DFT results

Q: What does r2SCAN-D4//ωB97X-D3(BJ) give for gaseous PdMe (name: methylpalladium) (remark: not checked against measurements)?
A: The IE_v is 8.15 eV, the AIE is 8.05 eV, the vertical first electron affinity is 1.17 eV, the AEA is 1.20 eV and the VDE (anion) is 1.18 eV.

Q: What does ωB97M-V//ωB97X-D3(BJ) give for gaseous pyrimidine?
A: The IE_v is 9.92 eV.

Task: estimate the PBE0-D3(BJ)//ωB97X-D3(BJ) result for gaseous MnCpF (name: (cyclopentadienyl)fluoromanganese) (remark: not checked against measurements).
Answer: IE_v 8.36 eV, AIE 8.12 eV and vertical first electron affinity 0.14 eV

Q: What does r2SCAN-D4//ωB97X-D3(BJ) give for gaseous c-C4H2F4 (name: 3,3,4,4-tetrafluorocyclobutene) (remark: this method's mean absolute error is over its lab check's limit)?
A: The IE_v is 11.35 eV and the AEA is 0.22 eV.

Task: estimate the B2GP-PLYP-D3(BJ)//ωB97X-D3(BJ) result for gaseous SnBr3I (name: tribromoiodotin) (remark: not checked against measurements).
Answer: IE_v 10.10 eV, AIE 9.71 eV and AEA 2.67 eV

Q: What does r2SCAN-D4//ωB97X-D3(BJ) give for gaseous Sn(SH)3 (name: tris(sulfanyl)tin) (remark: not checked against measurements)?
A: The IE_v is 7.99 eV, the AIE is 7.29 eV, the vertical first electron affinity is 2.24 eV, the AEA is 3.01 eV and the VDE (anion) is 3.43 eV.

Task: estimate the ωB97M-V//ωB97X-D3(BJ) result for gaseous Mo(PF3)3 (name: tris(trifluorophosphine)molybdenum) (remark: not checked against measurements).
Answer: IE_v 8.72 eV, AIE 7.95 eV, vertical first electron affinity 1.41 eV, AEA 1.69 eV and VDE (anion) 2.03 eV

Q: What does PBE0-D3(BJ)//ωB97X-D3(BJ) give for gaseous TaH3 (name: tantalum trihydride) (remark: not checked against measurements)?
A: The IE_v is 7.99 eV, the AIE is 7.80 eV, the vertical first electron affinity is 0.80 eV, the AEA is 0.93 eV and the VDE (anion) is 1.11 eV.

Task: estimate the ωB97M-V//ωB97X-D3(BJ) result for gaseous MgCpH (name: (cyclopentadienyl)hydridomagnesium) (remark: not checked against measurements).
Answer: IE_v 8.99 eV and AIE 8.50 eV

Task: estimate the PBE0-D3(BJ)//ωB97X-D3(BJ) result for gaseous Ti(NH2) (name: amidotitanium) (remark: not checked against measurements).
Answer: IE_v 6.33 eV, AIE 6.30 eV, vertical first electron affinity 0.53 eV, AEA 0.56 eV and VDE (anion) 0.57 eV

Q: What does CCSD(T)//ωB97X-D3(BJ) give for gaseous Zn(OSiMe3) (name: (trimethylsiloxo)zinc) (remark: not checked against measurements)?
A: The IE_v is 8.56 eV, the adiabatic ionisation potential (AIP) for forming the rearranged cation is 6.09 eV, the vertical first electron affinity is 1.73 eV, the AEA is 1.97 eV and the VDE (anion) is 2.41 eV.

Q: What does ωB97M-V//ωB97X-D3(BJ) give for gaseous ZnCl(hmds) (name: (bis(trimethylsilyl)amido)chlorozinc) (remark: not checked against measurements)?
A: The IE_v is 8.77 eV, the AIE is 8.31 eV, the AEA is 0.73 eV and the VDE (anion) is 2.15 eV.

Q: What does ωB97M-V//ωB97X-D3(BJ) give for gaseous CuCp(PH3) (name: (cyclopentadienyl)(phosphine)copper) (remark: not checked against measurements)?
A: The IE_v is 7.40 eV and the AIE is 7.18 eV.

Task: estimate the B2GP-PLYP-D3(BJ)//ωB97X-D3(BJ) result for gaseous SiHEt2 (name: diethylhydridosilicon) (remark: not checked against measurements).
Answer: IE_v 7.43 eV, AIE 6.50 eV, vertical first electron affinity 0.36 eV and VDE (anion) 1.44 eV

Task: estimate the PBE0-D3(BJ)//ωB97X-D3(BJ) result for gaseous CF3CHFCF3 (name: 1,1,1,2,3,3,3-heptafluoropropane).
Answer: IE_v 13.20 eV and AIE 12.06 eV

Q: What does r2SCAN-D4//ωB97X-D3(BJ) give for gaseous CH2F (name: fluoromethyl radical) (remark: not checked against measurements)?
A: The IE_v is 9.71 eV and the VDE (anion) is 0.78 eV.